First-principles data

## WPtNi(100) surface (Imm2), d_slab = 5.4 Å
DFT-LDA results
mean density of states in a window of roughly ±0.2 eV centred on EF: 0.693 states/eV per atom

## C54 titanium digermanide(100) surface, d_slab = 6.2 Å
revPBE results
mean density of states in a window of roughly ±0.2 eV centred on EF: 0.847 states/eV per atom

## CaBeTiPb2 (P4/nmm)
GGA-PBE results
mean density of states in a window of roughly ±0.2 eV centred on EF: 0.535 states/eV per atom
spin polarization around the Fermi energy: -15.33 %
largest local spin magnetic moment μ_spin: 0.857 Bohr magnetons

## 6R-tantalum disulfide (R3m), atomically thin sheet, 4-layer slab
PBE+D3(BJ) results
mean density of states in a window of roughly ±0.2 eV centred on EF: 0.568 states/eV per atom